Relaxed structures from a DFT study of a Ge dangling bond (backed by two Ge and one O) near the interface of Al2O3 on Ge(001)

They can include metastable forms and reference structures, such as a clean host or a free molecule. Learned potentials proposed many of the starting structures, and made any amorphous part.

A reaction's end (Al52Ge96H5O91, net moment 1 μB), relaxed in r2SCAN:
244
Lattice="11.3521 0 0 0 11.3521 0 0.9681 0.4424 29.8057" pbc="T T T"
O 8.525 8.75 0.074
Ge 5.016 10.584 0.409
Ge 2.058 1.959 0.516
Ge 4.396 4.236 0.487
Ge 7.475 1.431 0.679
Ge 10.589 4.89 0.724
Ge 1.074 6.548 0.814
Ge 7.46 7.451 0.828
Ge 9.878 9.713 0.874
Ge 3.352 0.327 1.885
Ge 5.973 2.941 1.916
Ge 0.29 3.041 1.905
Ge 3.073 5.745 1.961
Ge 5.825 8.809 1.961
Ge 8.843 5.861 2.096
Ge 0.236 8.478 2.076
Ge 8.769 0.073 2.182
Ge 1.75 10.138 3.213
Ge 4.464 7.271 3.325
Ge 10.276 1.568 3.38
Ge 7.332 4.423 3.365
Ge 4.627 1.605 3.497
Ge 1.746 4.311 3.461
Ge 7.324 10.011 3.531
Ge 10.176 7.237 3.619
Ge 0.356 0.15 4.77
Ge 8.792 2.989 4.774
Ge 5.927 5.87 4.774
Ge 3.079 8.701 4.752
Ge 5.973 0.14 4.904
Ge 3.15 2.954 4.901
Ge 0.3 5.753 4.868
Ge 8.759 8.658 4.967
Ge 4.546 4.445 6.244
Ge 1.688 7.263 6.213
Ge 4.507 10.07 6.244
Ge 10.244 10.119 6.24
Ge 1.722 1.533 6.288
Ge 7.406 1.58 6.26
Ge 10.198 4.37 6.259
Ge 7.333 7.214 6.305
Ge 3.107 5.854 7.64
Ge 0.272 8.658 7.649
Ge 3.129 0.119 7.701
Ge 8.827 0.17 7.672
Ge 0.265 2.964 7.673
Ge 5.963 3.006 7.652
Ge 8.787 5.795 7.683
Ge 5.922 8.668 7.68
Ge 4.551 1.578 9.095
Ge 10.22 1.563 9.116
Ge 1.688 4.424 9.068
Ge 7.374 4.385 9.1
Ge 10.212 7.235 9.091
Ge 4.498 7.255 9.077
Ge 1.686 10.059 9.079
Ge 7.38 10.093 9.077
Ge 5.924 5.83 10.445
Ge 5.996 0.18 10.522
Ge 3.074 2.977 10.491
Ge 8.784 2.966 10.52
Ge 11.64 5.828 10.534
Ge 3.08 8.651 10.499
Ge 8.791 8.662 10.496
Ge 11.652 11.488 10.492
Ge 4.498 4.434 11.858
Ge 10.228 4.352 11.926
Ge 7.32 7.232 11.863
Ge 4.501 10.101 11.853
Ge 10.223 10.107 11.9
Ge 1.669 1.548 11.955
Ge 7.414 1.575 12.009
Ge 1.682 7.283 11.984
Ge 8.73 5.77 13.23
Ge 5.894 8.681 13.241
Ge 5.904 3.061 13.296
Ge 3.135 5.835 13.344
Ge 3.115 11.472 13.343
Ge 11.527 2.85 13.426
Ge 11.628 8.765 13.387
Ge 8.927 11.515 13.412
Ge 10.057 7.293 14.58
Ge 7.328 10.102 14.599
Ge 4.632 1.5 14.7
Ge 1.737 4.276 14.673
Ge 7.424 4.326 14.761
Ge 4.514 7.315 14.757
Ge 1.711 10.167 14.901
Ge 10.127 1.596 15.144
Ge 11.512 5.79 15.75
Ge 6.423 0.506 15.971
Ge 6.253 6.082 15.963
Ge 8.539 8.592 16.019
Ge 3.095 2.776 16.101
Ge 2.943 8.536 16.25
Ge 7.94 2.464 16.347
Ge 0.594 0.395 16.547
O 7.47 7.241 16.689
O 0.842 6.894 16.895
O 10.285 4.789 17.028
O 1.763 1.902 17.102
O 6.39 3.137 17.373
O 3.822 9.549 17.366
O 9.147 9.471 17.373
H 5.925 11.547 17.368
H 10.666 3.99 17.489
O 3.579 3.545 17.642
O 5.772 5.853 17.701
H 10.112 5.405 17.795
O 8.721 2.325 18.059
O 11.745 10.956 18.074
O 6.57 9.176 18.225
Al 5.263 4.228 18.377
Al 6.613 7.352 18.524
Al 1.873 3.139 18.567
Al 0.928 6.717 18.611
Al 4.877 9.279 18.685
O 11.378 3.088 18.911
O 1.669 5.063 18.855
Al 7.068 2.422 18.974
Al 8.372 9.364 18.98
O 5.801 1.289 19.241
O 1.328 8.268 19.209
O 10.682 6.12 19.355
O 8.151 7.552 19.396
Al 11.743 9.731 19.366
Al 9.857 2.185 19.549
O 5.04 7.721 19.515
O 6.634 3.969 19.718
O 4.373 4.751 19.816
O 10.098 9.127 19.823
O 4.525 10.412 19.989
Al 11.239 4.536 20.116
O 7.746 10.653 20.067
O 2.471 2.988 20.232
Al 9.769 7.418 20.345
Al 6.073 11.324 20.258
O 8.122 1.883 20.358
Al 2.73 4.913 20.351
O 10.286 0.681 20.557
O 9.817 3.682 20.73
O 1.388 10.676 20.688
Al 5.642 4.424 21.123
O 2.988 6.557 21.097
Al 3.128 10.473 21.098
Al 4.544 7.509 21.224
O 1.094 4.955 21.337
Al 8.577 11.644 21.374
Al 8.423 3.095 21.636
O 5.68 6.136 21.648
Al 11.646 0.414 21.652
O 11.181 7.349 21.704
O 8.786 6.969 21.836
Al 2.734 2.375 21.882
Al 1.43 6.626 21.939
O 3.469 0.649 22.033
O 3.521 8.975 22.002
O 6.309 11.539 22.03
O 4.573 3.309 22.059
O 6.261 8.518 22.101
O 0.978 1.878 22.325
O 7.273 4.202 22.339
Al 7.08 6.98 22.285
O 8.837 1.648 22.593
O 8.529 10.314 22.69
Al 4.928 0.593 23.082
Al 10.063 7.091 23.059
Al 6.782 9.86 23.124
O 11.292 10.869 23.157
O 2.587 3.237 23.502
O 1.72 6.734 23.605
Al 4.308 3.455 23.813
Al 3.863 9.049 23.759
O 5.122 10.361 23.868
O 7.391 6.431 23.954
Al 9.783 10.234 23.991
Al 0.909 2.68 24.058
Al 7.122 4.576 24.101
O 10.399 5.769 24.229
O 10.03 8.438 24.183
O 4.843 1.827 24.323
Al 8.879 1.82 24.307
O 10.308 2.884 24.437
O 4.455 7.585 24.387
O 5.316 4.764 24.525
O 7.387 2.755 24.576
O 2.6 10.002 24.641
Al 1.063 10.901 24.566
Al 12.146 5.915 24.731
O 7.152 9.106 24.843
O 9.038 11.55 25.009
O 1.33 1.221 25.06
O 0.893 4.23 25.185
Al 9.947 4.393 25.397
Al 4.915 6.331 25.443
Al 7.655 7.451 25.379
O 11.223 10.06 25.588
O 8.168 4.709 25.675
Al 10.734 8.243 25.949
Al 5.184 1.463 26.067
O 12.027 6.963 26.153
O 6.588 11.72 26.187
Al 7.315 3.236 26.335
Al 6.432 9.961 26.28
O 9.06 7.627 26.414
Al 3.256 10.13 26.367
O 3.734 0.564 26.461
O 6.352 6.87 26.476
O 2.778 3.083 26.664
O 3.779 5.867 26.719
Al 8.403 11.664 26.748
Al 2.136 1.427 26.773
O 5.669 2.973 26.828
O 8.526 2.138 26.91
Al 0.925 3.828 26.963
O 2.767 8.493 26.967
O 4.889 9.584 26.959
O 10.464 4.048 27.052
O 1.703 10.956 27.23
Al 2.155 6.82 27.278
O 7.925 9.947 27.333
Al 11.274 10.563 27.446
O 11.945 2.156 27.494
Al 3.477 4.337 27.617
O 9.991 11.732 27.593
O 10.727 8.895 27.662
Al 10.15 2.268 27.773
O 1.788 5.075 27.873
Al 8.995 8.653 27.954
Al 6.405 6.814 28.284
Al 3.892 8.602 28.439
O 6.241 5.178 28.877
O 8.012 7.444 28.901
H 5.542 10.548 28.859
O 2.622 1.35 28.981
O 2.562 7.314 28.978
Al 2.145 11.028 29.001
O 5.263 7.785 29.075
H 10.975 5.069 29.155
O 11.78 10.789 29.31
O 9.612 2.604 29.432
O 3.962 3.766 29.367
O 3.309 9.909 29.46
O 7.319 0.756 29.652

A reaction's end (Al52Ge96H5O91, net moment 1 μB), relaxed in r2SCAN:
244
Lattice="11.3521 0 0 0 11.3521 0 0.9681 0.4424 29.8057" pbc="T T T"
O 8.528 8.759 0.072
Ge 5.031 10.592 0.407
Ge 2.073 1.973 0.507
Ge 4.405 4.244 0.476
Ge 7.482 1.438 0.678
Ge 10.597 4.896 0.729
Ge 1.08 6.555 0.813
Ge 7.467 7.458 0.832
Ge 9.882 9.72 0.877
Ge 3.359 0.333 1.873
Ge 5.977 2.948 1.913
Ge 0.3 3.042 1.897
Ge 3.082 5.751 1.954
Ge 5.832 8.817 1.963
Ge 8.851 5.867 2.097
Ge 0.243 8.486 2.076
Ge 8.775 0.081 2.184
Ge 1.761 10.145 3.211
Ge 4.471 7.275 3.324
Ge 10.288 1.575 3.378
Ge 7.34 4.428 3.362
Ge 4.633 1.608 3.492
Ge 1.755 4.316 3.455
Ge 7.332 10.018 3.533
Ge 10.186 7.244 3.622
Ge 3.079 8.699 4.746
Ge 0.363 0.152 4.766
Ge 8.796 2.989 4.766
Ge 5.932 5.87 4.771
Ge 5.979 0.146 4.904
Ge 3.158 2.959 4.898
Ge 0.313 5.759 4.868
Ge 8.768 8.665 4.969
Ge 4.557 4.446 6.245
Ge 10.205 4.373 6.249
Ge 1.7 7.266 6.224
Ge 4.511 10.067 6.236
Ge 10.253 10.127 6.243
Ge 1.729 1.536 6.284
Ge 7.417 1.585 6.262
Ge 7.339 7.216 6.301
Ge 3.119 5.848 7.644
Ge 0.27 8.657 7.649
Ge 3.134 0.116 7.694
Ge 8.832 0.171 7.675
Ge 0.27 2.967 7.667
Ge 5.968 3.004 7.653
Ge 8.795 5.795 7.677
Ge 5.927 8.67 7.676
Ge 4.558 1.569 9.091
Ge 10.227 1.571 9.117
Ge 1.696 4.419 9.07
Ge 7.386 4.386 9.097
Ge 4.518 7.25 9.083
Ge 10.208 7.237 9.095
Ge 1.685 10.062 9.075
Ge 7.382 10.094 9.077
Ge 5.996 0.172 10.523
Ge 3.068 2.947 10.48
Ge 8.789 2.969 10.527
Ge 5.955 5.831 10.457
Ge 11.635 5.82 10.524
Ge 3.083 8.648 10.486
Ge 8.772 8.651 10.5
Ge 11.655 11.495 10.494
Ge 4.519 4.4 11.818
Ge 10.234 4.357 11.938
Ge 7.334 7.225 11.921
Ge 4.496 10.091 11.853
Ge 10.203 10.117 11.879
Ge 1.671 1.54 11.983
Ge 7.414 1.57 12.008
Ge 1.68 7.279 11.965
Ge 5.911 3.057 13.297
Ge 3.136 5.787 13.277
Ge 8.776 5.77 13.288
Ge 5.848 8.662 13.266
Ge 11.615 8.778 13.349
Ge 11.506 2.842 13.44
Ge 3.118 11.446 13.356
Ge 8.914 11.507 13.417
Ge 1.767 4.258 14.648
Ge 10.108 7.332 14.634
Ge 7.298 10.091 14.594
Ge 4.638 1.488 14.698
Ge 4.486 7.209 14.749
Ge 7.446 4.306 14.774
Ge 1.644 10.179 14.906
Ge 10.099 1.609 15.16
Ge 11.705 5.904 15.735
Ge 6.403 0.483 15.989
Ge 6.258 6.043 15.978
Ge 8.508 8.593 16.021
Ge 3.103 2.761 16.107
Ge 2.807 8.4 16.131
Ge 7.923 2.443 16.371
Ge 0.555 0.412 16.572
O 7.461 7.224 16.686
O 1.288 6.988 16.859
O 10.496 4.95 17.031
O 1.764 1.896 17.114
H 5.832 11.469 17.346
O 6.378 3.129 17.389
H 10.816 4.103 17.446
O 9.096 9.493 17.372
O 3.57 9.134 17.489
O 3.576 3.538 17.651
O 5.761 5.842 17.713
H 10.297 5.52 17.852
O 8.713 2.329 18.076
O 11.728 10.963 18.094
O 6.482 9.144 18.2
Al 5.257 4.217 18.394
Al 6.596 7.333 18.533
Al 1.884 3.134 18.572
Al 1.027 6.749 18.623
Al 4.79 9.173 18.697
O 11.386 3.108 18.905
O 1.692 5.078 18.85
Al 7.055 2.417 18.992
Al 8.342 9.365 18.977
O 5.773 1.299 19.256
O 10.718 6.156 19.293
O 1.29 8.296 19.265
O 8.145 7.558 19.378
Al 11.711 9.761 19.401
Al 9.852 2.196 19.544
O 5.061 7.669 19.578
O 6.632 3.971 19.729
O 4.37 4.743 19.833
O 10.066 9.146 19.826
O 4.466 10.391 19.936
O 7.711 10.652 20.044
Al 11.235 4.549 20.099
O 2.465 2.994 20.242
Al 6.027 11.297 20.226
Al 9.765 7.432 20.333
O 8.112 1.886 20.368
Al 2.73 4.909 20.368
O 10.272 0.688 20.552
O 9.808 3.7 20.714
O 1.364 10.69 20.707
Al 5.641 4.412 21.139
O 2.979 6.559 21.105
Al 3.104 10.468 21.097
O 1.08 4.968 21.323
Al 4.548 7.496 21.279
Al 8.539 11.648 21.367
Al 8.427 3.098 21.64
Al 11.621 0.433 21.664
O 5.664 6.111 21.698
O 11.159 7.343 21.686
O 8.775 6.964 21.816
Al 2.732 2.371 21.89
Al 1.414 6.637 21.933
O 3.462 0.643 22.024
O 3.514 8.98 22.008
O 6.286 11.518 22.001
O 4.574 3.291 22.066
O 6.246 8.499 22.107
O 0.969 1.89 22.329
O 7.279 4.202 22.345
Al 7.075 6.965 22.291
O 8.833 1.645 22.594
O 8.51 10.314 22.68
Al 4.923 0.59 23.072
Al 10.045 7.089 23.053
Al 6.769 9.849 23.122
O 11.275 10.88 23.162
O 2.585 3.242 23.502
O 1.694 6.753 23.598
Al 4.308 3.45 23.821
Al 3.851 9.056 23.768
O 5.117 10.362 23.864
O 7.406 6.43 23.956
Al 9.767 10.235 23.985
Al 0.904 2.687 24.063
Al 7.122 4.575 24.108
O 10.389 5.769 24.221
O 10.02 8.44 24.172
O 4.842 1.819 24.32
Al 8.875 1.82 24.311
O 10.302 2.887 24.434
O 4.446 7.578 24.365
O 5.316 4.765 24.525
O 7.383 2.755 24.577
O 2.591 10.012 24.642
Al 1.051 10.908 24.572
Al 12.134 5.924 24.728
O 7.148 9.106 24.839
O 9.03 11.549 25.007
O 1.325 1.228 25.061
O 0.887 4.238 25.179
Al 9.94 4.395 25.396
Al 4.912 6.337 25.438
Al 7.658 7.455 25.381
O 11.216 10.059 25.588
O 8.164 4.709 25.679
Al 10.731 8.25 25.949
Al 5.184 1.46 26.066
O 12.021 6.968 26.149
O 6.588 11.721 26.187
Al 7.313 3.236 26.339
Al 6.433 9.962 26.281
O 9.061 7.633 26.414
Al 3.249 10.139 26.371
O 3.731 0.57 26.46
O 6.35 6.876 26.469
O 2.774 3.093 26.654
O 3.774 5.875 26.71
Al 2.137 1.437 26.779
O 5.667 2.972 26.824
Al 8.402 11.665 26.751
O 8.528 2.139 26.904
O 4.885 9.585 26.945
Al 0.921 3.836 26.96
O 10.461 4.054 27.047
O 2.761 8.499 26.959
O 1.7 10.964 27.228
Al 2.149 6.828 27.275
O 7.926 9.948 27.33
O 11.944 2.164 27.491
Al 11.274 10.566 27.451
Al 3.473 4.348 27.611
O 9.992 11.736 27.59
O 10.73 8.897 27.664
Al 10.151 2.272 27.772
O 1.784 5.084 27.867
Al 8.999 8.659 27.961
Al 6.411 6.819 28.28
Al 3.89 8.604 28.433
O 6.256 5.182 28.866
O 8.015 7.451 28.902
H 5.553 10.545 28.861
O 2.625 1.363 28.97
O 2.561 7.322 28.973
Al 2.147 11.041 29.001
O 5.262 7.786 29.063
H 10.982 5.081 29.159
O 3.97 3.783 29.347
O 11.782 10.796 29.309
O 9.615 2.612 29.428
O 3.313 9.919 29.444
O 7.335 0.761 29.638

A reaction's end (Al52Ge96H5O91, net moment 1 μB), relaxed in r2SCAN:
244
Lattice="11.3521 0 0 0 11.3521 0 0.9681 0.4424 29.8057" pbc="T T T"
O 8.506 8.752 0.093
Ge 4.998 10.602 0.397
Ge 2.043 1.962 0.52
Ge 4.383 4.234 0.489
Ge 7.455 1.44 0.667
Ge 10.572 4.909 0.713
Ge 1.06 6.556 0.816
Ge 7.441 7.457 0.859
Ge 9.865 9.717 0.883
Ge 3.348 0.348 1.885
Ge 5.967 2.956 1.908
Ge 0.277 3.063 1.892
Ge 3.068 5.765 1.944
Ge 5.808 8.837 1.957
Ge 8.843 5.881 2.103
Ge 0.234 8.495 2.067
Ge 8.759 0.094 2.164
Ge 1.742 10.159 3.195
Ge 7.324 4.446 3.348
Ge 4.448 7.296 3.311
Ge 10.26 1.595 3.359
Ge 1.742 4.338 3.441
Ge 4.624 1.633 3.488
Ge 7.314 10.044 3.516
Ge 10.18 7.268 3.612
Ge 0.35 0.183 4.736
Ge 5.925 5.903 4.747
Ge 3.072 8.733 4.735
Ge 8.788 3.027 4.753
Ge 0.31 5.792 4.847
Ge 5.973 0.178 4.888
Ge 3.151 2.993 4.88
Ge 8.762 8.701 4.941
Ge 1.716 1.568 6.241
Ge 7.399 1.632 6.236
Ge 10.205 4.417 6.219
Ge 4.546 4.488 6.221
Ge 1.687 7.302 6.204
Ge 4.502 10.108 6.211
Ge 10.24 10.169 6.215
Ge 7.339 7.253 6.261
Ge 8.835 0.244 7.637
Ge 0.282 3.018 7.615
Ge 5.958 3.055 7.634
Ge 8.801 5.847 7.634
Ge 3.124 5.903 7.623
Ge 0.27 8.714 7.625
Ge 5.936 8.714 7.622
Ge 3.123 0.169 7.652
Ge 7.396 4.445 9.047
Ge 1.704 4.452 9.027
Ge 4.536 7.313 9.035
Ge 1.688 10.127 9.041
Ge 7.369 10.169 9.003
Ge 4.524 1.623 9.06
Ge 10.233 1.657 9.065
Ge 10.209 7.289 9.057
Ge 11.667 0.25 10.434
Ge 5.974 5.892 10.399
Ge 3.121 8.73 10.427
Ge 8.786 8.768 10.413
Ge 5.977 0.229 10.464
Ge 3.077 3.024 10.489
Ge 8.805 3.053 10.481
Ge 11.664 5.868 10.466
Ge 4.57 4.468 11.797
Ge 7.337 7.359 11.791
Ge 4.488 10.176 11.84
Ge 10.22 10.225 11.791
Ge 7.407 1.637 11.906
Ge 10.237 4.451 11.9
Ge 1.756 7.313 11.856
Ge 1.656 1.607 11.984
Ge 8.832 6.014 13.148
Ge 11.717 8.878 13.132
Ge 3.2 5.862 13.24
Ge 5.859 8.714 13.213
Ge 8.849 0.215 13.315
Ge 5.945 3.075 13.253
Ge 3.143 0.202 13.376
Ge 11.506 2.96 13.452
Ge 7.413 4.585 14.516
Ge 10.222 7.563 14.467
Ge 7.284 10.146 14.535
Ge 1.803 4.381 14.604
Ge 4.616 1.641 14.736
Ge 4.554 7.285 14.754
Ge 1.655 10.159 14.799
Ge 10.134 1.477 15.076
H 8.498 3.788 15.272
Ge 0.512 6.185 15.547
Ge 8.626 8.737 15.934
Ge 6.282 0.412 15.993
Ge 6.4 6.204 15.999
Ge 3.281 3.138 16.141
Ge 2.843 8.439 16.092
O 7.827 7.203 16.409
Ge 0.609 0.289 16.582
Ge 8.107 2.029 16.586
O 1.63 7.137 16.645
O 4.359 4.203 16.977
O 11.016 5.707 17.118
H 10.063 5.836 17.208
H 5.551 11.171 17.176
O 2.165 2.378 17.312
O 6.921 3.193 17.352
O 9.117 9.551 17.379
O 3.506 9.174 17.506
O 6.139 5.977 17.785
O 6.463 9.063 18.139
O 11.719 10.798 18.07
O 8.845 1.884 18.252
Al 5.495 4.374 18.322
Al 0.755 6.521 18.452
Al 1.617 3.191 18.732
Al 4.769 9.183 18.656
O 1.742 5.032 18.758
Al 6.582 7.393 18.781
Al 7.159 2.382 19.034
Al 8.425 9.369 18.999
O 5.843 1.281 19.106
O 1.109 8.066 19.12
O 11.286 3.036 19.192
Al 11.728 9.607 19.381
O 10.62 6.052 19.549
O 8.159 7.602 19.476
O 5.021 7.724 19.64
O 6.68 3.948 19.712
O 4.426 4.733 19.722
Al 9.846 2.08 19.76
O 10.076 9.126 19.884
O 4.471 10.414 19.901
O 7.69 10.608 20.051
O 2.504 3.024 20.248
Al 6.031 11.321 20.165
Al 11.059 4.51 20.313
Al 2.771 4.934 20.274
Al 9.798 7.411 20.423
O 8.037 1.847 20.511
O 10.206 0.58 20.702
O 1.368 10.581 20.696
O 9.743 3.592 20.983
Al 5.627 4.379 21.099
O 3.016 6.52 21.135
Al 3.124 10.457 21.081
O 1.094 4.942 21.308
Al 4.55 7.486 21.334
Al 8.44 11.573 21.462
O 5.695 6.081 21.645
Al 11.624 11.667 21.695
Al 8.348 2.992 21.824
O 11.198 7.381 21.792
Al 2.715 2.364 21.875
Al 1.431 6.585 21.94
O 8.791 6.939 21.896
O 3.468 0.631 22.005
O 4.553 3.289 22.049
O 3.522 8.979 22.015
O 6.284 11.522 21.955
O 6.223 8.433 22.164
O 0.971 1.803 22.327
Al 7.084 6.907 22.325
O 7.202 4.157 22.401
O 8.741 1.524 22.731
O 8.462 10.226 22.744
Al 4.936 0.579 23.045
Al 10.068 7.073 23.114
Al 6.748 9.764 23.187
O 11.271 10.797 23.206
O 2.568 3.192 23.506
O 1.738 6.659 23.614
Al 4.289 3.429 23.806
Al 3.847 9.049 23.774
O 5.123 10.354 23.86
O 7.366 6.388 24.001
Al 9.747 10.187 24.023
Al 0.894 2.633 24.064
Al 7.08 4.543 24.156
O 9.995 8.405 24.247
O 4.848 1.8 24.309
O 10.393 5.738 24.261
Al 8.853 1.767 24.432
O 4.439 7.573 24.383
O 10.282 2.844 24.461
O 7.359 2.735 24.63
O 5.274 4.739 24.553
Al 1.044 10.86 24.604
Al 12.147 5.872 24.745
O 2.594 9.987 24.66
O 7.119 9.052 24.897
O 1.311 1.186 25.079
O 9.033 11.473 25.076
O 0.881 4.184 25.193
Al 9.935 4.362 25.416
Al 7.651 7.403 25.426
Al 4.89 6.319 25.451
O 11.233 10.014 25.643
O 8.155 4.688 25.721
Al 10.728 8.208 25.996
Al 5.189 1.435 26.06
O 12.022 6.929 26.164
O 6.585 11.682 26.22
Al 6.425 9.925 26.33
Al 7.309 3.216 26.385
Al 3.245 10.113 26.387
O 3.733 0.545 26.458
O 6.327 6.844 26.501
O 9.05 7.588 26.466
O 2.771 3.061 26.673
O 3.758 5.852 26.727
Al 2.137 1.404 26.782
Al 8.396 11.611 26.804
O 8.55 2.095 26.867
O 5.665 2.932 26.86
Al 0.92 3.798 26.972
O 2.756 8.473 26.972
O 4.873 9.562 26.988
O 10.461 4.02 27.067
Al 2.145 6.798 27.284
O 1.708 10.937 27.252
O 7.911 9.908 27.384
O 11.943 2.126 27.506
Al 11.275 10.531 27.479
Al 3.465 4.32 27.625
O 9.983 11.698 27.645
O 10.726 8.858 27.708
Al 10.154 2.24 27.779
O 1.776 5.05 27.885
Al 8.993 8.622 27.999
Al 6.395 6.795 28.306
Al 3.882 8.58 28.45
O 6.23 5.154 28.872
O 7.999 7.42 28.939
H 5.508 10.569 28.851
O 2.627 1.337 28.991
O 2.554 7.297 28.979
Al 2.15 11.016 29.02
H 10.951 5.095 29.145
O 5.252 7.765 29.096
O 11.785 10.777 29.325
O 9.575 2.621 29.411
O 3.95 3.762 29.373
O 3.305 9.887 29.476
O 7.303 0.769 29.627
